With HSE, we obtain for cubic CsN$_2$Sb (Fd$\bar{3}$m) (external pressure of 4 GPa) a lattice constant a of 8.760 Å, a mass per unit volume of 5.585 g cm⁻³, an average nearest-neighbor distance of 2.330 Å, a minimum first-shell distance around N of 1.897 Å, a maximum first-shell bond length around nitrogen of 1.897 Å and a volumetric change of -3.577 %. With r²SCAN, we obtain for hexagonal Ba$_3$PSb$_2$ (P$\bar{6}$2m) a lattice constant a of 9.034 Å, a c lattice constant of 6.776 Å, a mass per unit volume of 4.760 g cm⁻³ and an average nearest-neighbor distance of 3.025 Å.